Simulation summary

DFT (r2SCAN) predicts that HfTiNi2Si2 [Amm2] (+1.5% biaxial strain in the (001) plane) has a calculated electronic band gap of 0.00 eV.
GAM gives In3B2As5 [Imm2] (+1.5% biaxial strain in the (100) plane) a calculated electronic band gap of 0.00 eV.